Computed values

With r2SCAN with HSE06 band edges, we obtain for a S-on-O antisite defect (SO) in La₄O₇S₃Si₂ in I4₁/amd (Wyck. 8e, frac. coords 0 0.25 0.14, defect's lowest-energy growth limit) a formation energy with the Fermi level at midgap of 1.31 eV.